- scandium iridium silicide Sc$_{4}$Ir$_{2}$Si (R-3m): r²SCAN+SOC (remark: doubtful: it includes the strain energy of another functional's geometry) formation energy -0.9 eV per atom
- GeSSe (Pmm2), two-dimensional structure, 3 layers: HSE06+D3 mean nearest-neighbour (NN) spacing 2.281 Å, height difference Δz between the highest and lowest atoms 14.95 Å, avg. interlayer spacing 6.023 Å
- tantalum diselenide (TaSe$_{2}$) (P-6m2): rev-vdW-DF2 electronic density of states near the Fermi level (within about 0.4 eV) 0.677 states/eV per atom
- hafnium nickel silicide Hf$_{6}$NiSi$_{2}$ (P-62m): SG4 electronic density of states near the Fermi level (within about 0.4 eV) 0.871 states/eV per atom
- Hf-Au-In compound HfAuIn (I4/mmm), (110) slab, 9.5 Å film: DFT (PBEsol) E$_{vac}$ − E$_{F}$ 4.4 eV
- Zr$_{2}$I$_{4}$BrCl (Pm): HSE06+D3 cell volume per atom 39 Å3/atom
- La-Ir-Ni compound La$_{2}$Ir$_{2}$Ni (Immm), (100) slab, 6.4 Å film: HSE06 hybrid DFT theoretical electronic band gap 0.0 eV
- lanthanum copper ruthenium germanide LaCuRuGe$_{2}$ (F222): SevenNet-0 (machine-learned potential) cell volume per atom 19 Å3/atom